Simulation summary

AlCl3, Zn substituting for Al in a sheet, 1 in 8; mBEEF; work function 8.38 eV
Zr2SbP (space group P6_3/mmc), (11-20) slab, slab thickness = 9.5 Å; r2SCAN; work function 4.08 eV
YbHg (space group Pm-3m), (110) surface, 15.6 Å film; MS-PBEl; work function 3.11 eV
InAlBSb3 (space group Cm), (010) surface, 6.2 Å film; PBEsol; work function 4.76 eV
Ta4WSe10, two-dimensional structure; PBEsol; work function 5.32 eV
Zr3CoNi2Al3 (space group P-62m), (10-10) surface, 17.6 Å film; PBEsol; work function 3.79 eV
Ta3V2C5, (100) film, about 9 Å thick ({211} on the underlying cubic axes), with W for the outermost Ta; rev-vdW-DF2; work function 4.83 eV
Sc4RuZnGa2 (space group R-3m), (10-10) slab, slab thickness = 5.3 Å; HSE06; work function 3.49 eV
Ti2Pd2Sn (space group R-3m), (0001) surface, 14.2 Å film; r2SCAN+D3(BJ)-ATM; work function 3.76 eV
AuSnAs (space group C2), (100) surface, 13.3 Å film; HISS (remark: doubtful); work function 5.14 eV
Au3In3Sn2, (110) film, about 10 Å thick ({110} on the underlying tetragonal axes); PBEsol; work function 4.40 eV
Mg2RhAu (space group Fm-3m), (110) surface, 8.9 Å film; r2SCAN+SOC; work function 4.24 eV